Formula	Space group	Case	Method	Remark	Result
gas-phase reaction between MoO2Cl2 and H2 yielding the addition product MoH(O)(OH)Cl2	-	-	PBE0-D3(BJ)//ωB97X-D3(BJ)	not checked against measurements	enthalpy of the singlet transition state relative to the separated reactants at 298 K 162.3 kJ/mol
bare NiAl(110)	-	intact adsorbed BH3, coverage 1.08 per nm²	r2SCAN on r2SCAN+rVV10 geometries	-	work function of the adsorbate-covered surface 4.84 eV
the aqueous cleavage of the Si-N bond of Si(NH2)2F-NHSiH3 (a cluster model of silicon nitride) by acid hydrolysis with H3O⁺	-	6 further explicit waters, etchant at 1 mol/L, associative path	PBE0-D3(BJ)/SMD//B3LYP-D4	this method missed its lab check	Gibbs energy change from the isolated reactants to the fourth transition state (silicon–oxygen bond formation) at 25 °C -32.0 kJ/mol; Gibbs free energy of the fourth intermediate (adduct) relative to the separated reactants at 25 °C -56.6 kJ/mol; G(fifth intermediate, adduct) − G(separated reactants) at 25 °C -38.7 kJ/mol; Gibbs energy of the sixth transition state relative to the separated reactants (2 H transfers, 25 °C) -34.8 kJ/mol; G(Int6, adduct) − G(separated reactants) at 25 °C -86.8 kJ/mol; Gibbs energy of the seventh transition state relative to the separated reactants (Si-N breaks, 25 °C) -65.2 kJ/mol
aqueous-phase hydrolysis of the Ge-Si linkage by water in the Ge(SiH3)(OH)2-SiH3 cluster representing SiGe	-	competing direct path, no adduct formed, not the lowest path found, 3 extra explicit waters, pure water	DLPNO-CCSD(T)/CBS//B3LYP-D4 plus ωB97M-V/SMD solvation	this method missed its lab check; ωB97M-V's barriers for Ge and SiGe are far above those from measured etch rates	largest free energy barrier at 25 °C measured from the reactants or any preceding minimum 176.0 kJ/mol
hydrogen-passivated Si0.5Ge0.5(100)-2×1 surface with a single H bonded to every dimer atom	-	etch step (*Si)SiH3 + H(g) → *Si• + SiH4(g) (H• breaking the last Si-Si back bond; once the site has reacted with 2 H2), at a site with one Si that starts bonded to H at 1.48, H at 1.49, H at 1.49 and Si at 2.35 Å, whose 2.35 Å bond breaks, 1.22 nm² cell	r2SCAN+rVV10	its k-points omit Γ, so the gap may be too wide; may include the relief of strain in an etched pit; one random arrangement of the alloy	highest occupied orbital energy ε_HOMO of the slab relative to E_vac (post-step, any volatile product removed) -4.73 eV; lowest unoccupied orbital energy ε_LUMO of the slab relative to E_vac (post-step, any volatile product removed) -3.87 eV
InGaZnO4	P2/m	Re on Ga's site, with its cations ordered, net spin 2 μB at charge +2 and 3 μB at charge +1	r2SCAN	one charge would lose its carrier to a band; from an extrapolated curve; such barriers missed their lab check, and real ones can be far lower	classical electron trapping barrier from configuration-coordinate potential energy curves, defect charge +2 before capture 0.39 eV; Marcus electron-capture barrier, q = +2 0.39 eV; classical activation energy for hole capture at charge +1, from the CC diagram 0.09 eV; Marcus barrier for hole capture in charge state +1 0.11 eV
gas-phase reaction Zn(iPr)2 → Zn(iPr) + iPr	-	-	PBE0-D3(BJ)	the same calculation in ωB97M-V missed its lab check	BDE_298 231.0 kJ/mol; ΔrS(298 K, 1 bar) 188 J/(mol K)
ZnS	F-43m, cubic	(110) antiphase boundary, laterally displaced from the ideal geometry, in-plane biaxial strain ε = −2%	r2SCAN	-	dilatation normal to the fault plane 0.114 Å
orthorhombic (Pca2_1) Hf0.5Zr0.5O2(111) ferroelectric capacitor with Ru(0001) electrodes at zero bias	-	6 cation planes thick, ordered alloy, hcp Ru strained to fit the film, abrupt single-domain model, polarization counted from cubic fluorite, with 1/2 O removed and 1/2 N added for each outermost cation at its top interface, polarized away from the top interface	r2SCAN+rVV10	not checked against measurements	out-of-plane internal field E_int in the film (positive if parallel to the polarization) 2.6 MV/cm
HI* + Br* → HBr* + I* on W(110)	-	-	harmonic transition-state theory on r2SCAN+rVV10//rev-vdW-DF2	the same calculation in rev-vdW-DF2 missed its lab check on barriers	log10 of the site-normalized forward rate constant in s⁻¹ at unit coverages, 200 °C 10.2; log10 of the site-normalized forward rate constant in s⁻¹ at unit coverages, 300 °C 10.6; log10 of the site-normalized forward rate constant in s⁻¹ at unit coverages, 400 °C 10.8; 300 °C reverse rate constant per site at unit coverages, log10(k/s⁻¹) 11.2
Ti3SiC2	P63/mmc	(10-10) top surface, current along [-12-10], single crystal with fully diffuse surfaces	r2SCAN + a Boltzmann size-effect model	not checked against measurements; its bulk resistivity comes from a calculation that missed its lab check	line resistivity at 295 K (5 nm CD, aspect ratio 1) 44.3 μΩ·cm; line resistivity at 295 K (10 nm CD, aspect ratio 1) 30.5 μΩ·cm; line resistivity at 295 K (20 nm CD, aspect ratio 1) 23.6 μΩ·cm
the gas-phase ligand exchange CoCp(CO)2 + AlH3 → CoH(CO)2 + AlH2Cp	-	-	collision-limit rate theory on ωB97M-V//ωB97X-D3(BJ)	not checked against measurements; no saddle was found, and the real rate may be far lower; one step's saddle wasn't found in DFT; needs a change of spin, so may be far slower	upper bound on log10(k∞/cm³ molecule⁻¹ s⁻¹) on the triplet surface at 100 °C -21.8; upper bound on log10(k∞/cm³ molecule⁻¹ s⁻¹) on the triplet surface at 200 °C -18.4; upper bound on log10(k∞/cm³ molecule⁻¹ s⁻¹) on the triplet surface at 300 °C -16.1; upper bound on log10(k∞/cm³ molecule⁻¹ s⁻¹) on the triplet surface at 400 °C -14.5